Calculated properties

Compound & Symmetry & System & Theory & Remark & Result \\
\hline
SrCu2O4 & No. 88 & strontium vacancy defect, at the chemical potentials of the host's decomposition phases & r²SCAN with HSE06 band edges & further charges may be stable & defect formation energy at mid-gap 5.36 eV \\
Rb2WCl6 & C2/m & (20-1) surface, ending in RbCl3 over W, from the bulk band edges & HSE & - & IP 5.68 eV \\
Ba2CaUO6 & P21/c & (010) surface, ending in O over O and Ba2CaUO2, from the bulk band edges & r²SCAN & - & IP 5.86 eV \\
Ca2Pd2Si & Fdd2 & (100) surface, ending in half a plane of Si over Ca & r²SCAN & - & E_surf 1.09 J/m^2 \\
RbK2TbV2O8 & No. 164 & (01-12) face, outermost layer O, subsurface KO, from the bulk band edges & r²SCAN & 4f levels left out & IP 6.74 eV \\
α-Fe2O3 & - & - & r²SCAN+U & - & shortest Fe–O distance 1.95 Å \\
MnTi4(PO4)6 & R-3 & (0001) surface, ending in Ti over 3 O & r²SCAN+U & - & outward relaxation of surface Ti atoms relative to the slab center -0.62 Å \\
4H-SiC & - & silicon-site germanium neighboring silicon on the carbon site & HSE & Ge_Si–Si_C(+1) can rearrange into a lower defect; Ge_Si–Si_C(0) can rearrange into a lower defect & (+/0) defect level above the top of the valence band 0.30 eV; (+/0) defect level below the bottom of the conduction band 2.84 eV \\
ordered PbZr0.5Ti0.5O3 & No. 160 & titanium-site arsenic & DD-RSH-CAM & - & (+/-) defect level above the top of the valence band 2.74 eV; (+/-) defect level below the bottom of the conduction band 1.61 eV \\
KIrF6 & No. 148 & (01-12) face, outermost layer F, subsurface F, from the bulk band edges & HSE & - & E_vac − E_CBM 6.62 eV \\
Bi2(SO4)(TeO3)2 & C2/c & (310) surface, ending in Bi over BiO, from the bulk band edges & r²SCAN & - & E_vac − E_CBM 2.32 eV \\
β-Si3N4 & - & nitrogen-site oxygen neighboring a nitrogen vacancy defect & PBE0 & O_N–v_N(-2) has rearranged away from the named sites; the host may rearrange around O_N(-1) & complex binding energy (O_N⁻ + v_N⁻ ⇌ (O_N-v_N)²⁻, isolated defects minus complex) 1.08 eV \\
BaCaMgAsP & No. 36 & barium vacancy defect & HSE & - & (0/-) defect level above the top of the valence band 0.02 eV; (0/-) defect level below the bottom of the conduction band 1.29 eV; (-/2-) defect level above the top of the valence band 0.09 eV; (-/2-) defect level below the bottom of the conduction band 1.22 eV \\
CaAlSiO4F & C2/c & (110) surface, ending in SiO over O, from the bulk band edges & HSE & - & IP 10.33 eV \\
CoSbS3 & No. 62 & sulfur on the antimony site & HSE & further charges may be stable & (+/-) defect level above the top of the valence band 0.06 eV; (+/-) defect level below the bottom of the conduction band 0.99 eV \\
MnFeF5 & No. 15 & (10-2) face, outermost layer F, subsurface MnFeF3 & r²SCAN+U & - & occupied surface-state energy relative to the VBM 0.11 eV; isotropic surface stress f (tensile positive) 0.7 N/m \\